{"compound": "pyrochroite H2MnO2", "space_group": "P-3m1", "system": "atomically thin sheet, 1-layer-thick film", "method": "LDA+U", "remark": "not the ground state", "cleavage energy [J m-2]": 0.9}